Q: What does GGA-PBEsol give for the band of the O-H stretch of hydrogen-bonded OH bonded to Si (the higher in wavenumber of 2 such; one mode per cell) at the reacting site after the step Hf-O-H* + InMe3 → Hf-O-InMe2* + CH4 (earlier: HfCl4 binds at O-H and loses Cl as HCl, then H2O replaces the grafted group's Cl with OH, releasing HCl (three times)) on α-cristobalite SiO2(101) surface with 4.9 single silanol groups per nm² (computational cell 1.6 nm² in area) (remark: the product may have lower forms)?
A: The ⟨d⟩ of the stretching bonds is 1.004 angstrom.

Task: estimate the GGA-PBEsol result for the band of the Si-O stretch of O bonded to three Hf and Si (mixed with the bend of OH bonded to two Hf; 2 modes per cell) at the reacting site after the step O-H* + Si2Cl6 → O-Si(SiCl3)Cl2* + HCl (SiCl3 = trichlorosilyl) on hydroxylated (-111) surface of monoclinic HfO2 with 2.3 terminal OH/nm² and 2.3 bridging OH/nm² (computational cell 1.3 nm² in area) (remark: the product may have lower forms).
Answer: ⟨d⟩ of the stretching bonds 1.773 angstrom

Q: What does r2SCAN+rVV10 give for the band of the symmetric Si-O stretch of O bonded to C and Si (mixed with the motion of the slab's own bonds; the lower in wavenumber of 2 such; one mode per cell) at the reacting site after the step N-H* + Si(nPr)(OMe)3 → N-Si(nPr)(OMe)2* + MeOH on NH2/NH-terminated β-Si3N4(0001) (6.0 NH2 nm⁻², 6.0 NH nm⁻²) (computational cell 1.5 nm² in area) (remark: the product may have lower forms)?
A: The ⟨d⟩ of the stretching bonds is 1.653 angstrom and the Cartesian spring constant between the bonded atoms along the internuclear axis is 21.9 eV/Å².

Task: estimate the rev-vdW-DF2 result for the band of the Si-H stretch of SiH bonded to Ge and two Si (one mode per cell) beside the reacting site before the step SiH4(g) → SiH3* + H* (at two bonded surface atoms (bare Ge and bare Ge)) on otherwise H-terminated Si(110) (computational cell 1.3 nm² in area).
Answer: ⟨d⟩ of the stretching bonds 1.511 angstrom

Q: What does GGA-PBEsol give for the band of the symmetric Ru-C stretch of CH2 bonded to C and three Ru (mixed with the skeletal bend at Ru bonded to C and 9 Ru; one mode per cell) at the reacting site before the step ZnEt* → Zn* + Et* (earlier: ZnEt2 dissociates at its bond to Et) on clean Ru(0001) (computational cell 1.0 nm² in area)?
A: The ⟨d⟩ of the stretching bonds is 2.170 angstrom.